Q: What does a mean-field microkinetic model on rev-vdW-DF2 (worse than guessing on published processes) give for the three-pulse thermal ALD process for RhAl with RhH(PF3)4 first, AlCl3 second and H2 third on Al- and Rh-co-terminated RhAl(110) (doses: 10 Pa for 2 s then 100 Pa for 10 s then 100 Pa for 10 s, with 5 s purges) (remark: this model missed its lab check; growth from the precursor alone may be false; no growth of RhAl; that may be false, as this functional puts deposition too far uphill)?
A: The net areal density of Al atoms added per cycle at 400 °C is 0.035 atoms/nm² and the net areal density of Rh atoms added per cycle at 400 °C is 0.035 atoms/nm².

Task: estimate the a mean-field microkinetic model on optB88-vdW//rev-vdW-DF2 (worse than guessing on published processes) result for thermal ALD of NiAl on Al/Ni-terminated NiAl(110) from Ni(acac)2, then Al(C2H5)3 (doses: 10 Pa for 2 s then 100 Pa for 10 s, with 5 s purges, acac: acetylacetonate) (remark: this model missed its lab check; the model has no sink for the precursor's carbon, so any that stays limits growth; no growth of NiAl, with solid Al2O3 favoured; that may be false, as this functional puts deposition too far uphill; not yet steady).
Answer: net areal density of Al atoms added per cycle at 300 °C 0.034 atoms/nm², net areal density of Ni atoms added per cycle at 300 °C 0.031 atoms/nm², net areal density of Al atoms added per cycle at 400 °C 0.081 atoms/nm² and net areal density of Ni atoms added per cycle at 400 °C 0.011 atoms/nm²

Q: What does a mean-field microkinetic model on rev-vdW-DF2 (worse than guessing on published processes) give for thermal ALD of Al3Ti on Al-terminated Al3Ti(110) from Ti(N(CH3)2)3Cp, then Al(CH3)2Cl, then H2 (doses: 10 Pa for 2 s then 100 Pa for 10 s then 100 Pa for 10 s, with 5 s purges) (remark: this model missed its lab check; the model has no sink for the precursor's carbon, so any that stays limits growth; saturation is unsure, as dense layers rebuild the surface; no growth of Al3Ti, with solid TiC favoured; that may be false, as this functional puts deposition too far uphill)?
A: The net areal density of Al atoms added per cycle at 100 °C is 0.00 atoms/nm² and the net areal density of Ti atoms added per cycle at 100 °C is 0.00 atoms/nm².

Q: What does a mean-field microkinetic model on r2SCAN+rVV10//rev-vdW-DF2 (worse than guessing on published processes) give for the thermal ALD cycle RuH2(PF3)4 → purge → Al(CH3)3 → purge → H2 → purge for RuAl on the Al-terminated (100) surface of RuAl (doses: 10 Pa for 2 s then 100 Pa for 10 s then 100 Pa for 10 s, with 5 s purges) (remark: this model missed its lab check; growth from the precursor alone may be false; no growth of RuAl, with solid RuP2 favoured; that may be false, as this functional puts deposition too far uphill)?
A: The net areal density of Al atoms added per cycle at 200 °C is 0.00 atoms/nm² and the net areal density of Ru atoms added per cycle at 200 °C is 0.00 atoms/nm².